Simulation summary

Q: What does HSE06 hybrid DFT give for Al5In2GaSb4As4 (space group P1)?
A: The calculated band gap is 0.67 eV.

Q: What does AM05 give for the YBiSe (100) surface (space group P4/nmm) (10.6 Å film)?
A: The calculated band gap is 0.00 eV.

Task: estimate the PBEsol+DMFT result for the (001) surface of Ca3CrN3 (space group Cmcm) (5.0 Å film).
Answer: calculated band gap 0.00 eV

Task: estimate the r2SCAN meta-GGA result for chalcopyrite MgSnAs2 (space group I-42d).
Answer: calculated band gap 0.97 eV

Q: What does HSE06+D3 give for SnPt3S2Se6 (space group Pm)?
A: The calculated band gap is 1.10 eV.

Task: estimate the HISS+SOC result for the (010) surface of CdZn4S3Te2 (space group Imm2) (8.1 Å film).
Answer: calculated band gap 2.12 eV

Task: estimate the SOGGA result for the (100) surface of NpOSe (space group P4/nmm) (5.7 Å film) (remark: doubtful).
Answer: calculated band gap 0.00 eV

Q: What does GAM give for Hf2ZrC2N (space group P-3m1)?
A: The calculated band gap is 0.00 eV.